Computed values

According to B2GP-PLYP-D3(BJ)//ωB97X-D3(BJ), gaseous ZrCpMe2 (name: (cyclopentadienyl)dimethylzirconium) (remark: not checked against measurements) has a first vertical ionization energy of 6.15 eV, an adiabatic ionization energy of 5.88 eV and an EA (vertical) of 0.30 eV. According to B2GP-PLYP-D3(BJ)//ωB97X-D3(BJ), the gas-phase dissociative electron attachment e⁻ + GaCl(OMe) → GaCl + OCH3⁻ (remark: not checked against measurements) has a thermochemical threshold at 0 K of 0.03 eV. According to CCSD(T)//ωB97X-D3(BJ), the removal of one iodine atom from an isolated CuI2 molecule to leave CuI (remark: not checked against measurements) has a bond dissociation energy D_0 of 1.50 eV. At the r2SCAN+rVV10//rev-vdW-DF2 level, the loss of one Cl atom from adsorbed MoOCl4 to the Mo(110) surface, leaving MoOCl3* and Cl*, at a CH3 precoverage of 7.1 per nm² (1.12 nm² cell) (remark: the same calculation in rev-vdW-DF2 missed its lab check on clean surfaces' barriers; the barrier may be too high, as the path starts above the reactants' lowest state; the layer rearranges into a higher form than its reference, and a lower one may exist) shows a saddle-point energy with respect to the gaseous reactant of -2.90 eV. At the HSE06 on r2SCAN geometries level, an O atom (neighbours Ga at 1.84 Å (which has 3 O), Ga at 1.93 Å (5 O), Ga at 1.97 Å (4 O); 1.97 Å from the defect) at an O vacancy holding one H (charge 0; as H on metal; the missing O was bonded to 3 Ga; nearest metals Ga at 1.8 Å, Ga at 1.9 Å, Ga at 2.3 Å, Zn at 3.1 Å and Zn at 3.2 Å) in amorphous gallium-zinc oxide (1:1 Ga:Zn) (remark: not checked against measurements; a learned potential made the glass; this form is never the stable one in HSE06) shows a Fermi contact coupling A_iso of ¹⁷O of -86.0 MHz, an oxygen-17 principal hyperfine parameter A of smallest magnitude of -59.0 MHz, a principal value of A(¹⁷O) with the second-largest magnitude of -60.0 MHz and a ¹⁷O HFC tensor principal value of greatest magnitude of -138 MHz. At the r2SCAN-D4//ωB97X-D3(BJ) level, gaseous IrOI2⁻ (triplet, anion of: diiodooxoiridium) (remark: the singlet is spin-contaminated, so the true gap is probably about twice this) shows a singlet–triplet electronic energy gap (ES − ET) of 0.25 eV. At the PBE0-D3(BJ) level, the gas-phase reaction [AlH2(OH)]2 → 2 AlH2(OH) (remark: not checked against measurements) shows a 298 K dissociation enthalpy of 232.0 kJ mol⁻¹ and an entropy change of the reaction at 298 K and 1 bar of 183 J/(mol K). At the r2SCAN+rVV10 level, O-vacancy defect near the interface of an amorphous HfO2 film on amorphous In2O3 (0.3 Å into the amorphous In2O3 from interface 2, total charge 0, reaction: the O vacancy + H2 → 2 H on its cations) (remark: one path at one site in one model; an end point may not be fully relaxed; not checked against measurements) shows an energy at the top of the minimum-energy path relative to the unreacted neutral site and isolated H2 of 0.84 eV and a relative energy of the final state (zero: separated neutral site and H2 gas molecule) of 0.08 eV. According to r2SCAN ΔSCF, a Ga atom (with a share of the trapped electrons; neighbours O at 1.84, 1.86 and 2.02 Å; nearest metal In at 2.64 Å; 1.48 Å from the defect) at an O vacancy (charge 0; the missing O was bonded to 1 In, 1 Ga and 2 Zn; nearest metals Ga at 1.5 Å, In at 1.9 Å, Zn at 2.4 Å, Zn at 2.5 Å and Zn at 3.6 Å) in low-density a-InGaZnO4 (ρ = 5.24 g/cm³) (remark: not checked against measurements; a learned potential made the glass) has a Ga 2p chemical shift in binding energy, referenced to the average of all Ga sites in the defect-free film of 0.16 eV. At the r2SCAN ΔSCF on HSE06 geometries level, an O atom (bonded to 2 Si at 1.61 to 1.65 Å with an angle of 138°; 2.4 Å from the defect's centre; 0.3 Å into the amorphous SiO2 from the interface) at an O vacancy with added H (charge 0; spin moment 1 μB; 1.1 Å into the Si from the interface) in a stack of SiO2 film on the Si(001) substrate in model 2 (remark: atoms' shifts narrowly missed their lab check; one small model of the interface; the mean of any spin-split line; the passivant doesn't stay bonded at the defect) shows an O 1s binding energy shift with respect to the same atom without the defect of -0.08 eV. According to ωB97M-V//ωB97X-D3(BJ), the gas-phase dissociative ionization e⁻ + MoCl(PMe3)2 → MoCl(PMe3)⁺ + PMe3 + 2 e⁻ (remark: not checked against measurements) has a thermochemical threshold at 0 K of 7.34 eV. According to r²SCAN, tetragonal (P42/nmc) ZrO2 with Zn on 3.12% of the cation sites and compensating vacancies on 1.56% of the O sites (clamped to the polar phase's (111) plane at 0% biaxial strain, in its own lowest orientation, one quasi-random Zr31ZnO63 cell) (remark: not checked against measurements) has a shortest pseudocubic lattice parameter of 5.095 Å, an intermediate pseudo-cubic cell parameter of 5.097 Å and a pseudocubic long-axis length of 5.224 Å. At the RPBE//rev-vdW-DF2 level, CHOH* on the N-terminated ε-TaN(10-11) surface (remark: the same calculation in rev-vdW-DF2 missed its lab check; some starts fell apart, so it may be short-lived) shows a ΔE_form with CH4, H2O and H2 gases as the energy reference of 1.15 eV. At the r²SCAN level, an O atom (bonded to 3 In and 1 Ga; 3.52 Å from the defect) at interstitial H (charge -1; as H on metal; nearest metals In at 1.9 Å, In at 2.2 Å, In at 2.5 Å, In at 2.6 Å and Zn at 3.2 Å) in non-crystalline In–Ga–Zn oxide with [In]:[Ga]:[Zn] = 4:1:1 (remark: not checked against measurements; a learned potential made the glass; usually not the lowest form at this charge; includes a lasting rearrangement of the glass; without the cell's charged background, about 0.2 eV higher per unit of positive charge; with the core hole its sign may differ) shows an O 1s binding energy shift in the initial-state approximation, relative to the O mean in the pristine film of 0.77 eV and an initial-state oxygen 1s core-electron binding energy minus that of the same atom without the defect of 0.18 eV. At the HSE06 level, sulfur at a substitutional site in diamond-cubic Ge (net spin 0 μB at charge +2 and 1 μB at charge +1) (remark: such values missed their lab check) shows an emission bandwidth at 0 K for electron capture by a center of charge +2 of 0.05 eV and a PL band width W(0 K) for hole capture by the +1 state of 0.05 eV. According to RPBE//rev-vdW-DF2, CF2O(ads) → CF2(ads) + O(ads) on the Ir(111) surface (remark: the reactant is unbound in this method, so this means little) has an activation energy from the adsorbed reactant of 0.76 eV. According to harmonic transition-state theory on RPBE//rev-vdW-DF2, the reaction SiH3SiH2* → SiH3* + SiH2* on Ni-terminated δ-Ni2Si(100) (axes b < a < c) (remark: a bond is so stretched that an adsorbate may be little more than its pieces; the barrier may be too low, as DFT didn't follow the whole path) has a log₁₀ of the forward rate constant kf (s⁻¹) at 200 °C of 8.4, a log₁₀ of the forward rate constant kf (s⁻¹) at 300 °C of 9.1 and a log₁₀ of the forward rate constant kf (s⁻¹) at 400 °C of 9.6. At the r2SCAN ΔSCF on r2SCAN+rVV10 geometries level, a surface Hf atom (bonded to 6 O, and to N of the adsorbate; 0.8 Å below the adsorbate-free surface's top heavy atom; one of 2 alike) beside intact adsorbed Hf(NMe2)4 on bare monoclinic-phase HfO2 (-111) substrate (coverage 0.76 per nm²) (remark: its lab check passed, but had no case like this; less sure for a transition metal in a compound) shows a Hf 4f7/2 BE shift from the substrate signal of -0.23 eV, a Hf 4f7/2 initial-state shift vs. the substrate line of -0.22 eV and a Hf 4f7/2 core-level shift from the substrate line (final-state part only) of -0.01 eV. At the r2SCAN+rVV10 on rev-vdW-DF2 geometries level, an ordered monolayer of the alkyne C8H6 (R-C≡CH → RCC* + ½ H2, R = phenyl) on clean Cu(111) (3.64 molecules per nm², 1 per cell) (remark: this kind of calculation missed its lab check; such changes were mostly too negative) shows a coating-induced work function change of -1.64 eV. At the PBEsol + dilute-defect thermodynamics level, a silicon-on-titanium antisite in TiSi2 (space group #70) (with a the shortest axis and c the longest) (remark: not checked against measurements) shows an effective defect formation energy E_f,eff from the local Arrhenius slope of concentration at 300 °C, stoichiometric compound of 2.83 eV, an Arrhenius formation energy at 300 °C in Si-rich material (0.2 at.% excess Si) of 0.00 eV and an Arrhenius formation energy at 300 °C in Ti-rich material (0.2 at.% excess Ti) of 5.35 eV. According to ωB97M-V//ωB97X-D3(BJ), the gas-phase dissociation MoCl(PMe3)⁻ → Mo(PMe3) + Cl⁻ (remark: not checked against measurements; a ground state's spin is unsure) has a dissociation energy (T = 0 K) of 1.94 eV. At the rev-vdW-DF2 level, the elementary step Al(CH3CH(CH2)CH3)3* + IrCl(CO)3* → Al(CH3CH(CH2)CH3)3Cl* + Ir(CO)3* on IrAl(110) with mixed Al/Ir termination (remark: this method missed its lab check; only an estimate, as no saddle converged) shows a barrier height from the separately adsorbed reactants of 0.25 eV. At the PBEsol + Boltzmann transport with a constant mean free path level, Ba (space group Cmcm) (r2SCAN structure, axes a < c < b) (remark: the same calculation in r2SCAN missed its lab check; the structure isn't fully relaxed; the lattice has imaginary phonons at 295 K in one or more functionals) shows a normal Hall coefficient at 295 K (low field along a, negative for n-type conduction) of 0.872 ×10⁻¹⁰ m³/C, an ordinary RH at 295 K (H ∥ b, low-field limit, negative if electron-like) of 8.79 ×10⁻¹⁰ m³/C, a RH (ordinary, B → 0, B ∥ c, T = 295 K, negative if electron-like) of 26.1 ×10⁻¹⁰ m³/C and a directional mean of the ordinary Hall coefficient for ωcτ ≪ 1 at 295 K (RH < 0 for electrons) of 11.9 ×10⁻¹⁰ m³/C. At the harmonic transition-state theory on rev-vdW-DF2 level, the reaction Cu(C2H5)* + H* → Cu* + C2H6* on Al-terminated θ-CuAl2(001) (remark: this method missed its lab check on barriers; the surface itself rearranges) shows a log10 of the reverse rate constant in s⁻¹ at 300 °C, per site at unit coverages of 3.4. According to GGA-PBEsol, the Ru monomer on W(110) with a quarter of the first-layer atoms replaced by Co (remark: the added element's arrangement is assumed) has a shortest adatom–W bond length at the saddle point of the hop with the lowest activation energy of 2.29 Å, a vertical distance above the clean surface's outermost atom at the saddle of the minimum-barrier hop of 1.84 Å, a q_Bader at the saddle point of the easiest hop of -0.47 e and a Hirshfeld spin moment (absolute value) of the diffusing adatom at the top of the lowest hopping barrier of 0.05 μ_B. At the PW6B95-D3(BJ)//ωB97X-D3(BJ) level, the ligand redistribution HfF4(g) + Si2H6(g) → HfHF3(g) + SiH3SiH2F(g) (remark: not checked against measurements) shows a ΔH of reaction at 298 K of 97.9 kJ mol⁻¹. At the DD-PBE0 level, one N atom replacing one O atom in a-In2O3 (at an O site originally bonded to In at 2.09 Å, In at 2.14 Å, In at 2.21 Å, In at 2.27 Å) (remark: a learned potential made the glass; not checked against measurements, and a related check on crystals missed; a single hole may be bound too weakly; one site in one model) shows a (+1/0) charge transition level below the CBM of 0.19 eV, a (0/-1) charge transition level below the CBM of 0.98 eV, a (+1/0) charge transition level above the VBM of 2.47 eV and a (0/-1) charge transition level above the VBM of 1.69 eV. According to GGA-PBEsol, perovskite-type BaTiO3 ((110) film at 0% biaxial strain, space group R3m, pseudocubic axes a ≤ b, single domain at 0 K and fixed strain) (remark: the same calculation in r2SCAN+rVV10 missed its lab check; the cell is polar, so this may be a frozen ferroelectric's response) has a lowest principal static dielectric constant of 33.7, a middle principal value of the diagonalised static permittivity tensor of 65.2 and a max. principal static k-value of 66.3. At the HSE06 level, the fluorine-vacancy pair (F_{O}–V_{La}) in A-La2O3 (in its lowest form at each charge) (remark: not checked against measurements) shows a lowest principal elastic dipole moment at charge -2 and EF = Ev (positive sign: defect expands the lattice) of 5.4 eV, a median eigenvalue of Pij for q = -2 and EF = Ev (positive = lattice expansion) of 7.9 eV and a highest principal component of the elastic dipole tensor, P_max (charge state -2, Fermi level at the valence band maximum, positive for expansion of the host) of 9.2 eV. At the rev-vdW-DF2 level, the loss of one H atom from adsorbed Ti(NH3)Br4 to the N/Ti-terminated TiN(100) surface, leaving Ti(NH2)Br4* and H* (remark: this method puts whole depositions too far uphill) shows a reaction energy at infinite separation of the adsorbed species of 0.85 eV. At the PBEsol on r2SCAN geometries level, interstitial Pd in amorphous Ti37Al27C36 (relaxed from the largest voids, mean over sites) (remark: the same calculation in r2SCAN missed its lab check; a learned potential made the glass; single hops understate the barrier to diffusion) shows a migration barrier of the lowest-energy single hop, relative to its starting site of 0.73 eV and a dissolution energy at the saddle point of the lowest-barrier hop, relative to bulk Pd of -0.43 eV. According to DD-RSH-CAM, Zr on Pb's site in tetragonal PbTiO3 (space group P4mm) has a zero-phonon transition energy for hole capture by the q = +1 defect of 2.73 eV, a structural relaxation energy after a defect of charge +1 captures a hole of 1.07 eV, an average vibrational quantum for hole capture by a center of charge +1 of 80 meV, a lower limit on the Huang–Rhys factor for hole capture by a center of charge +1 of 13.3, a classical barrier height Eb for nonradiative h⁺ capture at q = +1 of 0.65 eV and a PL band maximum ħω_max for radiative capture of a VBM hole in charge state +1 of 1.66 eV.